Calculated properties

LAK gives Sn2Ge2RuP4 (P1, No. 1) (remark: doubtful: it includes the strain energy of another functional's geometry) an alloy formation enthalpy from the P1 parent compounds Ge4RuP4 and Sn4RuP4 of 44.36 meV atom⁻¹.